Computed values

| compound | space group | case | theory | remark | result |
|---|---|---|---|---|---|
| LiBiSn2O6 | R3 | at 8 GPa | PBE | - | hole mass (harmonic mean over directions) 1.518 m_e |
| Ba<sub>2</sub>MgCl<sub>4</sub>I<sub>2</sub> | I4/mmm, no. 139 | - | PBEsol | - | hole mass (harmonic mean over directions) 1.269 m_e |
| BrF<sub>3</sub> | Cmc2<sub>1</sub>, no. 36 | biaxially strained by +1% in the (001) plane, cell otherwise fixed | vdW-DF-C09 | doubtful: it relaxed to a cell whose proportions differ from the given one's by over 8% | hole mass (harmonic mean over directions) 1.683 m_e; energy relative to the unstrained cell 0.372 meV/atom; mean in-plane stress, positive in tension 0.372 GPa |
| CdZn<sub>5</sub>S<sub>3</sub>Se<sub>3</sub> | Cm, no. 8 | biaxially strained by +1.5% in the (100) plane | LDA | - | hole mass (harmonic mean over directions) 0.313 m_e; energy relative to the unstrained cell 3.633 meV/atom; mean in-plane stress, positive in tension 1.971 GPa |
| Mg3ZnO4 | P3m1 | - | PBE | - | hole mass (harmonic mean over directions) 0.995 m_e |
| Li<sub>4</sub>PCl | R-3m, no. 166 | biaxially strained by +1% in the (0001) plane | PBEsol | doubtful | hole mass (harmonic mean over directions) 0.468 m_e |
| ordered W<sub>0.5</sub>Mo<sub>0.5</sub>O<sub>3</sub> | Amm2, no. 38 | -1.5% [010] uniaxial strain | r2SCAN | doubtful | hole mass (harmonic mean over directions) 1.558 m_e |
| AuScO<sub>2</sub> | R-3m, no. 166 | - | PBEsol | - | hole mass (harmonic mean over directions) 0.350 m_e |
| In2GaAlO6 | R3 | - | PBE+D3 | - | hole mass (harmonic mean over directions) 1.717 m_e |
| cubic RbPbBr3 | Pm-3m | - | PBEsol | - | hole mass (harmonic mean over directions) 0.128 m_e |
| CdInAlO<sub>4</sub> | Imma, no. 74 | - | LDA | doubtful | hole mass (harmonic mean over directions) 1.388 m_e |
| SrMgGe | F-43m, no. 216 | lattice parameters set to CaMgGe values | LDA | - | hole mass (harmonic mean over directions) 0.468 m_e; shear modulus (Hill average) 27.84 GPa; Young's modulus (Hill average) 73.25 GPa; elastic constant C11 124.2 GPa; elastic constant C12 37.33 GPa |